KLi2F3 (I4/mmm), on the lattice of RbLi2F3 | r2SCAN | ⟨d_NN⟩: 2.063 angstrom | mean distance between the potassium site and the 22 closest atoms: 3.106 angstrom
SrAu2Ga (R-3m) | SevenNet-0 (machine-learned potential) | volume: 24.4 Å³/atom